DFT results

With DFT-r2SCAN, we obtain for Ta2ZrC2Si (I4mm, #107) a lowest zone-center optical phonon frequency (negative if imaginary) of 74.97 cm⁻¹.
Calculations on HfPtCu2 (P4/mmm, #123) with DFT-PBEsol (remark: doubtful) yield a mean Fermi velocity ⟨vF⟩ of 3.033 10⁵ m/s.
With EV93, we obtain for InBN2 (P-4m2, #115) ((110)-plane biaxial strain: -1.5%) a calculated band gap of 1.01 eV.
With DFT-HSE06, we obtain for Sb2GaP3 (R3, #146) a calculated band gap of 0.00 eV.
Calculations on Rh2PtSn (P4/mmm, #123) with DFT (LDA) yield a density of electronic states g(E) within roughly 0.2 eV on either side of the Fermi level of 0.819 states/eV per atom and a mean Fermi velocity ⟨vF⟩ of 3.547 10⁵ m/s.
With evGW@r2SCAN, we obtain for AlSiTe3 (C2/m) (+1% biaxial strain in the (001) plane) a calculated band gap of 1.94 eV.
Calculations on Sr3Ca3Pt3Ag2Au (C2, #5) ((100)-plane biaxial strain: -1.2%) with DFT-r2SCAN (remark: without LO-TO splitting) yield a highest Γ-point phonon frequency of 189 cm⁻¹.
With BEEF-vdW, we obtain for NdInOSe2 (P4/nmm, #129) (external pressure of 1.5 GPa) a calculated band gap of 0.00 eV.